Calculated properties

Calculations on WPtSe2Te2 (space group P2/m) with r²SCAN+rVV10 (remark: doubtful: the average over energy may be far from the value at the Fermi level itself, and can even change the other way) yield a density of states within about 0.2 eV of the Fermi energy of 0.560 states/eV per atom.